Calculated properties

1. G-La2Si2O7 (P2_1/c), neutral vacant O site, O-rich conditions: r2SCAN ΔEf 5.40 eV
2. stannite Cu2CdSiTe4: r2SCAN B0 54 GPa
3. gallium telluride Ga7Te10 (R32), temperature: 300: Boltzmann equation in r²SCAN BTE-calculated mean phonon thermal conductivity κph at room temperature using the r²SCAN functional 1.39 W/(m·K), r2SCAN BTE phonon thermal conductivity κph in the direction of poorest heat conduction at room temperature 1.17 W/(m·K), κph anisotropy ratio (max/min, 300 K, r2SCAN-BTE) 1.59, average frequency-normalised phonon linewidth at room temperature (Boltzmann transport, r2SCAN) 1.06 %, r2SCAN BTE coherent share of κ_lat at room temperature 6.43 %
4. yttrium silver aluminum oxide Y24AgAl7O48 (Cm): r2SCAN (remark: the magnetic order is undecided) magnetization M 0.03 μB per atom